Task: estimate the HSE result for the GaMg2CuS4(110) surface (No. 121) (Mg2S2-terminated, with CuGaS2 beneath, from the bulk band edges).
Answer: EA 3.2 eV

Task: estimate the r²SCAN result for chalcopyrite MgGeAs2.
Answer: energy above the convex hull 8 meV/atom, energy of cohesion 3.19 eV atom⁻¹ and ρ 4.16 g cm⁻³

Task: estimate the r²SCAN result for the Al2Rh3Mg(100) surface (No. 123) (terminated by half a plane of Rh, with MgAl2 beneath).
Answer: E_vac − EF 3.6 eV

Task: estimate the r²SCAN+rVV10 on a learned potential's paths result for Pd vacancy hopping in Pd3As2S8 (No. 164) (ion charge: 2, path: the easiest).
Answer: activation barrier for hopping 1.40 eV

Q: What does r²SCAN+rVV10 with HSE06 band edges give for Se vacancy in Hg2P2Se6 (C2/c) (site 8f at 0.21 0.11 0.16)?
A: The ZPL position for hole capture by a center of charge -2 is 1.63 eV, the relaxation energy for hole capture in charge state -2 is 0.42 eV, the mean phonon energy of the q → q + 1 hole-capture transition with q = -2 is 13 meV, the S (Huang–Rhys, lower bound) for h⁺ capture at q = -2 is 31.6, the ΔEb (classical, nonradiative hole capture, q = -2) is 0.88 eV and the PL band maximum ħω_max for radiative capture of a VBM hole in charge state -2 is 1.21 eV.

Task: estimate the HSE result for Sb at the Ge position (Sb_Ge) in ordered HgGeAs0.5P1.5 (No. 5).
Answer: ε(+1/0) − Ev 0.49 eV and Ec − ε(+1/0) 0.00 eV

Task: estimate the r²SCAN with HSE06 band edges result for the O vacancy (V_O) in 2H-NiBaO3.
Answer: no. of unpaired electrons for defect charge +2 0.00, no. of unpaired electrons for defect charge +1 1, no. of unpaired electrons for defect charge 0 0.00 and no. of unpaired electrons for defect charge -1 1

Q: What does r²SCAN give for the AlMnCa2O5(100) surface (No. 46) (O-terminated, with Mn beneath)?
A: The E_vac − EF is 5.8 eV.

Q: What does r²SCAN+rVV10 with HSE06 band edges give for a Te-on-Ga antisite defect (Te_Ga) in Ga2TeSe2 (No. 109) (remark: further charges may be stable; From another starting structure this defect rearranged the whole cell, so a lower form exists, its energies are upper limits, and its levels may be wrong)?
A: The emission FWHM at room temperature for electron capture in charge state 0 is 0.37 eV.

Task: estimate the HSE result for the YbHCl(103) surface (No. 129) (YbCl-terminated, with H beneath, from the bulk band edges).
Answer: EA 1.5 eV

Q: What does r²SCAN on a learned potential's paths give for O vacancy hopping in infinite-layer CuSrO2 (No. 123) (path: the easiest that leads in all three directions)?
A: The 3D migration barrier is 1.19 eV.

Q: What does HSE give for In hopping between interstitial positions in rhombohedral YOF (q=+1)?
A: The E_mig within the (0 0 1) plane is 1.53 eV.

Task: estimate the r²SCAN result for the C15 Ni2Zr(110) surface (ZrNi-terminated, with Ni beneath).
Answer: E_vac − EF 3.6 eV

Task: estimate the r²SCAN result for the MnY6Si2S14(10-10) surface (No. 143) (S-terminated, with S and Y beneath, from the bulk band edges).
Answer: IP 5.6 eV

Q: What does r²SCAN give for dilute C at the S position (C_S) in Sc3S4 (No. 12) (remark: with a chemical potential of -2.29 eV for the replaced atom)?
A: The solution energy referenced to the solute's elemental chemical potential is 1.02 eV.

Task: estimate the r²SCAN result for the CoFeYB2(001) surface (No. 119) (terminated by half a plane of Y, with B beneath).
Answer: average surface stress (fxx + fyy)/2 (positive in tension) 0.1 N/m

Task: estimate the HSE result for a Schottky-type pair of vacancies in rock salt BaS (remark: not checked against measurements).
Answer: energy of formation as dissociated, fully charged defects 4.49 eV

Task: estimate the r²SCAN with HSE06 band edges result for Al at the C position (Al_C) in LiB13C2 (No. 74).
Answer: no. of unpaired electrons for defect charge +1 0.00, no. of unpaired electrons for defect charge 0 1 and no. of unpaired electrons for defect charge -1 0.00

Task: estimate the r²SCAN result for a random substitutional alloy of CoNiMnSn (No. 225).
Answer: average volume per atom 14 Å3/atom

Q: What does HSE give for a pair made of an O self-interstitial and an O self-interstitial (O_i–O_i) in cubic Y2O3 (remark: O_i–O_i(-4) is lower with its parts further apart)?
A: The E_bind for n-type limit, EF = Ec (energy released on pairing) is -1.29 eV.

Q: What does r²SCAN with HSE06 band edges give for a Mg-on-Sn antisite defect (Mg_Sn) in olivine-type SnMg2S4 (Δμ at the growth limit of lowest defect ΔHf) (remark: further charges may be stable)?
A: The formation energy at the VBM for charge state +3 is 0.30 eV, the formation energy at the VBM for charge state +2 is 0.35 eV, the formation energy at the VBM for charge state +1 is 1.75 eV, the formation energy at the VBM for charge state 0 is 2.56 eV, the formation energy at the VBM for charge state -1 is 3.55 eV and the formation energy at the VBM for charge state -2 is 4.92 eV.

Q: What does r²SCAN+rVV10 with HSE06 band edges give for Cr at the Ge position (Cr_Ge) in ordered GeSe0.75S0.25 (No. 2) (Wyckoff site 2i, x = 0.24, y = 0.62, z = 0.62)?
A: The luminescence band width at room temperature for capture of a hole by the defect with charge -1 is 0.23 eV.

Task: estimate the HSE result for the ordered ZnSn0.5Si0.5As2(101) surface (No. 121) (Sn-terminated, with As beneath, from the bulk band edges).
Answer: EA 3.9 eV

Q: What does r²SCAN give for the SnCoY(100) surface (No. 62) (Y-terminated, with Co beneath)?
A: The specific surface energy is 1.4 J/m².